Calculated properties

* ($\bar{1}$11) face of monoclinic-phase HfO$_2$ hydroxylated to 2.3 terminal and 2.3 bridging OH nm⁻² with 2.3 coadsorbed H$_2$O nm⁻², F atom (in C5HF6O2; bonded to C; one of 6 alike) of reacted hexafluoroacetylacetone (enol) (split into C5HF6O2 (on Hf) and H (on O)), at a coverage of 0.76/nm²: HSE06 ΔSCF on r2SCAN+rVV10 geometries (remark: not checked against measurements; other products may be lower) F 1s binding energy shift with respect to F bonded to C in Hhfac vapor, average of 6 like atoms -1.12 eV
* bare Si(100), with buckled dimers (p(2×2)), F atom (bonded to Ta; F-Ta 1.83 Å) of intact adsorbed TaF5, coverage 0.85 per nm²: PBEsol ΔSCF on r2SCAN+rVV10 geometries (remark: not checked against measurements; partly dissociated, with a bond stretched by over 18%; less sure, as electrons probably drifted into a level that the hole pulls down) F 1s core-level shift vs. the mean of the 5 F atoms bonded to Ta in gas-phase TaF$_5$ -1.65 eV
* pristine monoclinic ZrO$_2$($\bar{1}$11), F atom (bonded to 2 Zr of the surface) of reacted ClF3 (split into ClF (on O and Zr) and 2 × F (on Zr)), at a coverage of 0.75/nm²: PBEsol ΔSCF on r2SCAN+rVV10 geometries (remark: not checked against measurements; other products may be lower) F 1s core-level shift vs. the mean of the 3 F atoms bonded to Cl in gas-phase ClF$_3$ -3.54 eV